W in Fd-3m, +1.5% biaxial strain in the (001) plane by r²SCAN -> density of states within about 0.2 eV of the Fermi energy 1.274 states/eV per atom, E_strain 2.710 meV per atom, average in-plane stress (tensile positive) 2.122 GPa
Ti3Co2Cu in P4/mmm by BEEF-vdW -> density of states within about 0.2 eV of the Fermi energy 1.268 states/eV per atom
orthorhombic Cu₂ZnSiO₂Se₂ in Fmm2, #42, under an applied pressure of 8 GPa by PBEsol -> density of states within about 0.2 eV of the Fermi energy 0.152 states/eV per atom
cubic xenon difluoride (XeF₂) in Fm3̄m, #225 by HLE17 (remark: doubtful: a missing or small moment may come from starting with too little spin, or none) -> density of states within about 0.2 eV of the Fermi energy 2.375 states/eV per atom, average vF 1.391 10⁵ m/s
tetragonal Ta₄V₅ in I4/mmm, #139, keeping the Ta₄Nb₅ lattice by LDA (VWN) -> density of states within about 0.2 eV of the Fermi energy 1.914 states/eV per atom
orthorhombic ordered Hf₀.₅Ti₀.₅WSi₂ in Pmmm, #47 by r2SCAN+SOC -> density of states within about 0.2 eV of the Fermi energy 0.491 states/eV per atom
orthorhombic BaPdSn₂ in Cmcm, #63 by PBEsol -> density of states within about 0.2 eV of the Fermi energy 0.533 states/eV per atom, polycrystalline shear modulus in the Voigt-Reuss-Hill approximation 27.24 GPa, E_VRH 71.13 GPa, ν_VRH 0.305, vL (polycrystal) 3.635 km/s, transverse sound velocity vt of the polycrystalline aggregate 1.924 km/s
orthorhombic La₄Au₃Li in Pmm2, #25, keeping the La₄Au₃Zn lattice by PBEsol -> density of states within about 0.2 eV of the Fermi energy 0.991 states/eV per atom, polycrystalline shear modulus in the Voigt-Reuss-Hill approximation 7.44 GPa, E_VRH 21.38 GPa, ν_VRH 0.438, vL (polycrystal) 2.726 km/s, transverse sound velocity vt of the polycrystalline aggregate 0.907 km/s
tetragonal Hf₃Pt₄ in I4/mmm, #139 by PBEsol -> density of states within about 0.2 eV of the Fermi energy 0.645 states/eV per atom
ScTe2 in Immm, +1% uniaxial strain along [010] by MS-B86bl -> density of states within about 0.2 eV of the Fermi energy 0.318 states/eV per atom
tetragonal SrCu₂GeO₄ in I4̄2m, #121 by PBEsol+D3 -> density of states within about 0.2 eV of the Fermi energy 0.166 states/eV per atom
rhombohedral W₂RuCo₃ in R3̄m, #166, keeping the Nb₂RuCo₃ lattice by r²SCAN (remark: doubtful: the cells may be in different spin or electronic states, so their differences needn't come from the stated change) -> density of states within about 0.2 eV of the Fermi energy 0.843 states/eV per atom